Simulation summary

GGA-PBEsol gives the neutral point defect Ni$_{B}$ in LaNi$_3$GaB [P-31m] (simulation box of 36 atoms) a density of states within about 0.4 eV of the Fermi level of 0.629 states/eV per atom.

GGA-PBEsol gives a LaPt$_2$SnP(110) slab [P4/nmm] (8.9 Å thick layer) a calculated band gap of 0.00 eV.

MACE-MPA-0+D3(BJ) (machine-learned potential) gives the neutral point defect Ba$_{In}$ in Ba$_2$OsInO$_6$ [Fm-3m] (relative to the pure elements, supercell of 40 atoms) (remark: not the ground state) a defect formation energy of -0.09 eV.

HISS gives a CdGa$_2$HfO$_6$(11-20) slab [P-3m1] (5.1 Å thick layer) an electron affinity of 2.91 eV.

LDA gives a neutral Te vacancy in Mg2Al2Se3Te2 [P-3m1] (63-atom cell, from the pure elements) a defect formation energy of 2.96 eV.

HSE12s gives the point defect Sn$_{Ga}$ in Sc$_2$ZnGa [P4/mmm] (on 1 of 8 sublattice sites) a density of states within about 0.4 eV of the Fermi level of 0.470 states/eV per atom.

HSE gives the (110) surface of MnPtCuAl [F-43m] (10.6 Å film) a work function of 4.56 eV.

vdW-DF3-opt1 gives the (101) surface plane of Ca$_3$Al$_2$O$_6$ (tricalcium aluminate) [I4/mmm] (7.2 Å thick layer) (remark: doubtful: it includes the strain energy of another functional's geometry) a surface energy of 1.13 J/m².

HSE gives the point defect Be$_{Zn}$ in LN-type zinc metastannate (on 1 of 8 sublattice sites) (remark: doubtful: it includes the strain energy of another functional's geometry) a substitution energy of -1.56 eV.

vdW-DF2 predicts that the neutral point defect Va$_{P}$ in LiMnPO$_4$ (lithium manganese phosphate) [Cmcm] (simulation box of 28 atoms) (remark: not the ground state) has a net spin moment of the cell of 15 μB and a largest spin moment on one atom of 3.480 μB.

GGA-PBEsol predicts that the neutral point defect Li$_{i}$ in In$_3$GaAl$_3$P$_7$ [Imm2] (relative to the pure elements, supercell of 28 atoms) (remark: doubtful) has a defect formation energy of 0.28 eV.

AM05 gives a neutral Sb-on-In antisite (next to 4 Sb) in In3Al4As4Sb3 [P1] (42-atom cell, from the pure elements) (remark: doubtful: it includes the strain energy of another functional's geometry) a defect formation energy of 1.27 eV.

r2SCAN+rVV10 predicts that the point defect Sn$_{Al}$ (next to 1 As and 3 P) in Ga$_3$Al$_3$P$_5$As [P2] (on 1 of 6 sublattice sites) has a substitution energy of 2.35 eV.

GGA-PBEsol predicts that the (11-20) surface of ZrAgAl [P-6m2] (4.5 Å film) has a surface energy of 1.66 J/m².

GGA-PBEsol gives a FeCo$_2$B(010) slab [Pnma] (9.8 Å thick layer) a density of states within about 0.2 eV of the Fermi level of 1.027 states/eV per atom, a spin polarisation near the Fermi level of -54.10 % and a largest spin moment on one atom of 2.287 μB.

r²SCAN predicts that a neutral In vacancy (site 4 of 5) in In5GaAs4Sb2 [Pmm2] (24-atom cell) has a mean outward shift of the defect site's first shell of neighbours of -0.517 Å and a largest shift of a host atom of 0.726 Å.